Task: estimate the PBEsol result for SbGaF6 [R-3].
Answer: static dielectric constant κ 12